[r²SCAN+rVV10] hydroxyl-covered monoclinic HfO2(001) with a bridging OH density of 7.6 × 10¹⁴ cm⁻², N atom (bonded to 2 O of the surface) of reacted NF3 (split into NO (with O from the slab, on O) and 3 × F (on Hf)), 0.95 nm⁻² coverage (remark: other products may be lower): minimum adsorbate–substrate bond length d(N–O) = 1.14 Å, longest N–O bond length to the surface = 1.56 Å, vertical distance above the highest heavy atom of the adsorbate-free surface = 1.4 Å
[r2SCAN] elemental silicon (Fd-3m, no. 227), F_i at the undissociated 60° dislocation core, Burgers vector 1/2⟨110⟩, line along ⟨110⟩, glide plane (111), core structure: glide set, with a 5/7 ring and its core atoms paired along the line, one defect per 15.4 Å of line: shortest bond length of F at the dislocation core in the +1 charge state = 1.83 Å, net atomic charge of F at the dislocation core from Löwdin population analysis, charge state +1 = -0.42 e, distance of the lowest-energy site from the dislocation core centre, charge state +1 = 3.1 Å, Voronoi excess volume, before segregation, of its most favourable core site at charge +1 = 7.3 %
[r2SCAN] amorphous ternary oxide containing gallium and zinc in a mole ratio of 1 to 5, O atom (bonded to 4 Zn; 3.87 Å from the defect) at an O vacancy holding two H (charge +2; as one H on metal and a hydroxyl; the missing O was bonded to 4 Zn; nearest metals Zn at 1.9 Å, Zn at 2.0 Å, Zn at 2.4 Å, Zn at 2.7 Å and Zn at 3.5 Å) (remark: not checked against measurements; a learned potential made the glass; without the cell's charged background, about 0.2 eV higher per unit of positive charge; with the core hole its sign may differ): ΔEB(O 1s, initial state) with respect to the pristine-film O average = 0.36 eV, initial-state O 1s core-level binding energy shift relative to the same atom in the defect-free structure = 0.45 eV
[HSE06] cubic scandium(III) oxide (Ia-3, no. 206), scandium-site gadolinium (Gd_Sc), 24d Wyckoff site with 6 oxygen neighbors, average site–O distance 2.12 Å (remark: this charge state isn't settled): nearest-neighbour Gd–O distance, charge state +2 = 2.14 Å, Δr(Gd) from the lattice site, q = +2 = 0.05 Å
[HSE06 on r²SCAN geometries] amorphous ternary oxide containing gallium and zinc in a mole ratio of 1 to 1, Zn atom (bonded to 4 O; 3.80 Å from the defect) at interstitial H (charge +1; as a hydroxyl; nearest metals Ga at 2.4 Å, Ga at 2.5 Å, Ga at 2.6 Å, Zn at 2.9 Å and Zn at 3.1 Å) (remark: such values missed their lab check; a learned potential made the glass; includes a lasting rearrangement of the glass; the sign means little, as η is near 1): ⁶⁷Zn quadrupolar coupling constant C_Q = -13.1 MHz
[r²SCAN+rVV10] (-111) surface of monoclinic ZrO2, hydroxylated with 4.5 bridging OH per nm², reaction O-Ti(OiPr)3* + H2O → O-Ti(OH)(OiPr)2* + iPrOH (co-reactant's ligand exchange; following O-H* + Ti(OiPr)4 → O-Ti(OiPr)3* + iPrOH; the grafted Ti is bonded to two O of the surface), in-plane supercell area of 1.33 nm²: vibrational zero-point contribution to the energy barrier from the adsorbed state = -0.06 eV, ZPE(TS) − ZPE(separated reactants) = 0.02 eV, ΔZPE of adsorption prior to reaction = 0.08 eV, zero-point vibrational energy (ZPVE) correction to the energy of reaction, from separated reactants to separated products = 0.03 eV
[r2SCAN] wurtzite AlN (P63mc), K on Al's site, net spin 0 μB at charge 0 and 1 μB at charge -1 (remark: the spin is unsure; may be a broken-symmetry spin state; this method missed its lab check): (0/-1) thermodynamic transition level above the valence band edge = 1.16 eV, (0/-1) thermodynamic transition level below the conduction band edge = 3.75 eV
[r²SCAN+rVV10 + harmonic transition-state theory on rescaled r²SCAN geometries and vibrations] Ta5N6 (P63/mcm), F migration by the interstitial mechanism, in the fastest direction, along [001] (remark: not checked against measurements; the real crystal is probably full of vacancies, unlike this ideal one; one saddle of the network is mostly a move of host atoms, with an assumed prefactor; most of the impurity would be trapped at vacancies, so a measured diffusivity would be lower): base-10 logarithm of the diffusivity D (m²/s) at 100 °C = -41.0, base-10 logarithm of the diffusivity D (m²/s) at 400 °C = -25.8, base-10 logarithm of the diffusivity D (m²/s) at 800 °C = -18.7, diffusion Ea (local Arrhenius slope, 400 °C) = 2.53 eV, log10 of the diffusion pre-exponential factor D0 (m²/s) at 400 °C = -6.9
[optB88-vdW//rev-vdW-DF2] reaction Rh(C2H4)2(Cp)* → Rh(C2H4)2* + (Cp)* on Rh(211) precovered with 1.7 (Cp) per nm², in-plane cell area 1.78 nm² (remark: the same calculation in rev-vdW-DF2 missed its lab check on clean surfaces' barriers; the saddle has no imaginary mode on a rigid slab; the search may have missed a lower arrangement of the layer; the saddle is mainly another motion than the bond's breaking): transition-state energy relative to the gas-phase reactant = -2.42 eV
[PBEsol on r²SCAN geometries] titanium monosilicide (Pnma, no. 62), titanium-site lanthanum (La_Ti) (remark: not checked against measurements): solution energy of La relative to bulk La and bulk Ti = 3.18 eV
[r²SCAN molecular dynamics] initially clean Cu(111) surface with F at a coverage of 4.6 × 10¹⁴ cm⁻², recoil ejection of Cu from the surface, Cu kicked along the outward surface normal with 5.57 eV, bonded by 9 Cu-Cu and 1 Cu-F bonds, 1.45 Å beneath the topmost atom, 0.66 nm² supercell, T = 0 K, single trajectory (remark: may be off, as the trajectory didn't conserve energy well): E_kin,⊥ of the Cu atom at 126.94 fs = 0.83 eV, E_kin,⊥ of the Cu atom at 162.9 fs = 0.56 eV
[LC-ωPBE-D3(BJ)/SMD//B3LYP-D4] the aqueous cleavage of the Si-N bond of Si(NH2)F2-NHSiH3 (a cluster model of silicon nitride) by HF with H3PO4, 3 further explicit waters, etchant at 1 mol/L, its parts already together, associative path (remark: this method missed its lab check; the change with temperature is unreliable; probably overstates the barrier, as another protonated group would leave first; ωB97M-V's Si-N barriers are far below those from measured etch rates): log₁₀(k_TST/s⁻¹) per bond (80 °C, [preassociated etchant] = 1 M) = -0.3, log₁₀(k_TST/s⁻¹) per bond (160 °C, [preassociated etchant] = 1 M) = 2.3
[RPBE] C11b WSi2 with Mo substituted on W sites at the (114)[1-10] symmetric tilt grain boundary, area per solute atom of 0.82 nm² (remark: not checked against measurements): ΔW_sep per solute atom (Rice-Wang), solute at the most stable site of either fracture surface, negative for embrittlement = 0.00 eV
[HSE06] H interstitial in amorphous In-Ta-O (In:Ta = 5:1), averaged over 3 sites with the hydroxyl O coordinated by 1 In and 1 Ta (remark: a learned potential made the glass; not checked against measurements): minimum single-hop proton migration barrier to another O, q = +1 = 0.59 eV
[harmonic transition-state theory on RPBE//rev-vdW-DF2] bond scission of adsorbed OOH that gives O2* and H* on platinum (111): log10 of the forward rate constant in s⁻¹ at 200 °C = 7.6, log10 of the forward rate constant in s⁻¹ at 300 °C = 8.5, log10 of the forward rate constant in s⁻¹ at 400 °C = 9.0, log10 kb (s⁻¹ per site, unit coverages) at 300 °C = 9.2
[r²SCAN+rVV10] ZrCp(NMe2)3 adsorbed on GaN(0001), with NH2 on three in four of the top Ga atoms and NH3 on the rest, molecular adsorption, coverage 0.95 nm⁻² (remark: the slab has an unscreened polarization field): surface deformation energy = 0.01 eV, deformation energy of the adsorbate = 0.09 eV, interaction energy of the deformed adsorbate and surface = -0.86 eV, ΔEc,nl on adsorption (nonlocal dispersion term) = -0.63 eV
[HSE06 (relaxed in HSE06)] H interstitial in amorphous In-Mg-O (In:Mg = 5:1), 145-atom cell, configuration 4, Fermi energy at the conduction band edge, ½H2 reference (remark: a learned potential made the glass; not checked against measurements): formation energy of the most favorable site in the +1 charge state = -1.12 eV, defect formation energy at the lowest-energy site (q = -1, only the hydride counted for q = -1) = 1.14 eV
[r²SCAN+rVV10] clean Mo(110), band of the antisymmetric deformation of CH3 bonded to two Mo and Pt (the lower in wavenumber of 2 such; one mode per cell) at the reacting site after the step Pt(MeCp)Me3 → Pt(MeCp)Me2* + Me*, in-plane cell area of 1.1 nm² (remark: not checked against measurements; other bonds also changed, which the equation doesn't show; the product may have lower forms): infrared band strength per cell for out-of-plane polarisation = 0.6 km/mol
[TASK] V_Ge near the SiO2/Si0.75Ge0.25(110) interface with Si0.75Ge0.25 coherently strained to Si, 6.5 Å into Si0.75Ge0.25 from interface no. 2, site having 1 Ge and 3 Si atoms as bonding partners (remark: one site in one model; includes a wider rearrangement of the stack; the same calculation in HSE06 missed its lab check): Hubbard U of the defect level, U_eff, with q = -1 as the middle charge state = 0.28 eV
[PBEsol on HSE06 geometries] bixbyite indium sesquioxide, complex formed by indium-site molybdenum and indium-site gallium (Mo_In–Ga_In), charge +1, spin 1, on the In site with 6 O at a mean 2.18 Å and the In site with 6 O at a mean 2.19 Å, about C1 symmetry, nucleus: In with 6 O at 2.13 to 2.26 Å, 3.38 Å from the atom with the most spin (remark: not a gapped ground state in this method): e²Qq/h of ¹¹⁵In = 127 MHz, net unpaired spin inside the atomic Voronoi polyhedron = 0.012 electrons
[ωB97M-V//ωB97X-D3(BJ)] the gas-phase ligand exchange GaH(CH3)2 + SiH4 → GaH2(CH3) + SiH3CH3: Eckart tunnelling factor κ at 100 °C for the highest TS = 1.1, Eckart tunnelling factor κ at 200 °C for the highest TS = 1.1, Eckart tunnelling factor κ at 300 °C for the highest TS = 1.1, Eckart tunnelling factor κ at 400 °C for the highest TS = 1
[DD-r²SCAN] hexagonal lanthanum(III) oxide (P-3m1, no. 164), oxygen-site nitrogen (N_O), spin-polarized, total moment 0 μB at charge state +1 and 1 μB at charge state 0, not the lowest-energy structure but a metastable one at charge state +1 (remark: one charge is never the lowest (negative U); a lower electronic state was found; the carrier changes its orbital on the way; one vibration describes it poorly; the host also self-traps holes; from an extrapolated curve; such barriers missed their lab check, and real ones can be far lower): height of the crossing point above the initial-state minimum in the configuration coordinate diagram, hole capture at q = 0 = 0.16 eV
[HSE06 on r²SCAN geometries] amorphous Ga-Zn oxide (Ga:Zn = 1:2), Zn atom (bonded to 5 O; 3.61 Å from the defect) at an O vacancy holding one H (charge +1; as H on metal; the missing O was bonded to 1 Ga and 3 Zn; nearest metals Zn at 1.8 Å, Zn at 1.9 Å, Zn at 2.8 Å, Ga at 3.0 Å and Zn at 3.2 Å) (remark: such values missed their lab check; a learned potential made the glass; includes a lasting rearrangement of the glass): ⁶⁷Zn quadrupolar coupling constant C_Q = 14.6 MHz
[RPBE on rescaled rev-vdW-DF2 geometries] S_i beneath the ferromagnetic Co(0001) surface, S: 2.1 at./nm², strongest-binding site 2.15–4.3 Å deep (remark: the same calculation in rev-vdW-DF2 missed its lab check on pure metals; metastable, as a structure with a displaced host atom lies lower): reaction energy for H2S(g) → S(absorbed) + H2(g) (negative if exothermic) = 2.75 eV, E_rel with respect to S_ads = 4.30 eV